Computed values

Compound, Symmetry, System, Theory, Remark, ⁹¹Zr anisotropic hyperfine coupling constant b (A∥ = a + 2b) [MHz]
monoclinic ZrO2, -, "aluminum at the zirconium position, charge 0, spin 1/2, about C1 symmetry, nucleus: Zr with 7 O at 2.03 to 2.34 Å, 2.34 Å from the atom with the most spin", r2SCAN on HSE06 geometries, "a lower, rearranged state exists; the isotropic part lacks core polarization; in a test radical the isotropic part was over 25% off the all-electron value", 0.65
HfZrO4, "Pc, #7", "titanium at the hafnium position, polar orthorhombic phase, Hf and Zr in alternate (001) planes, charge -2, spin 1, about C1 symmetry, nucleus: Zr with 7 O at 2.05 to 2.34 Å, 3.38 Å from the atom with the most spin", r2SCAN on HSE06 geometries, hardly checked against measurements for such a metal; the isotropic part lacks core polarization; in a test radical the isotropic part was over 25% off the all-electron value, -0.32